Computed values

formula & case & functional & remark & result \\
\hline
Si(100)-(2×1):Br with one Br on each dimer atom & etch step (*Si)2SiBr2 → the surface without it + SiBr2(g) (SiBr2 leaving; once the site has reacted with 1 HBr), simulation cell with a 1.18 nm² cross-section parallel to the surface & transition-state theory on rev-vdW-DF2//r²SCAN+rVV10 & r2SCAN+rVV10 missed its lab check on barriers; includes the strain of a crowded layer; the products lie above the transition state & log10 of the rate constant of crossing the barrier in s⁻¹ (25 °C) -11.0; log10 of the rate constant of crossing the barrier in s⁻¹ (250 °C) -0.2; log10 of the rate constant of crossing the barrier in s⁻¹ (600 °C) 5.6 \\
otherwise H-covered Si(001)-2×1 & reaction Si3H8(g) → Si2H5* + SiH3* (dissociative adsorption) at the two atoms of one dimer (bare Ge and bare Ge), 2.36 nm² cell & transition-state theory on rev-vdW-DF2//r²SCAN+rVV10 & r2SCAN+rVV10 missed its lab check on barriers & log10 of the rate constant of crossing the barrier in s⁻¹ (from the adsorbed state, 800 °C) 9.3; log10 of the rate constant of crossing the barrier in s⁻¹ (from the adsorbed state, 1000 °C) 9.7 \\
hydroxylated (101) surface of α-cristobalite SiO2, 4.9 OH nm⁻², all single silanols & reaction O-AlMe(OiPr)* + O3 → O-Al(OiPr)(OOOMe)* (oxidant's insertion; following O-H* + AlMe2(OiPr) → O-AlMe(OiPr)* + CH4; the grafted Al is bonded to one O and one OH of the surface), cell cross-section 1.63 nm² parallel to the surface & transition-state theory on rev-vdW-DF2//r²SCAN+rVV10 & not checked against measurements; a barrierless path may exist; a lower path may exist; one determinant describes ozone poorly & log10 of the rate constant of crossing the barrier in s⁻¹ (from the adsorbed state, 300 °C) 11.4; log10 of the rate constant of crossing the barrier in s⁻¹ (from the adsorbed state, 400 °C) 11.5 \\